Simulation summary

r²SCAN+rVV10 run on CoO8Pt3 [R-3m, #166] finished: vibrational free energy (50 K) = 80 meV/atom, vibrational free energy (100 K) = 79 meV/atom, vibrational free energy (200 K) = 72 meV/atom, vibrational free energy (298 K) = 59 meV/atom, vibrational free energy (600 K) = -12 meV/atom, vibrational free energy (1000 K) = -161 meV/atom
DFT-r2SCAN run on Ca7N6Sn [Ibam, #72] finished: vibrational free energy (50 K) = 53 meV/atom, vibrational free energy (100 K) = 51 meV/atom, vibrational free energy (200 K) = 40 meV/atom, vibrational free energy (298 K) = 20 meV/atom, vibrational free energy (600 K) = -79 meV/atom, vibrational free energy (1000 K) = -268 meV/atom
DFT-r2SCAN run on BiKLi6O6 [R-3m, #166] finished: vibrational free energy (50 K) = 71 meV/atom, vibrational free energy (100 K) = 70 meV/atom, vibrational free energy (200 K) = 63 meV/atom, vibrational free energy (298 K) = 49 meV/atom, vibrational free energy (600 K) = -28 meV/atom, vibrational free energy (1000 K) = -185 meV/atom
r²SCAN+U run on trirutile iron tellurate finished: vibrational free energy (50 K) = 73 meV/atom, vibrational free energy (100 K) = 72 meV/atom, vibrational free energy (200 K) = 65 meV/atom, vibrational free energy (298 K) = 52 meV/atom, vibrational free energy (600 K) = -24 meV/atom, vibrational free energy (1000 K) = -180 meV/atom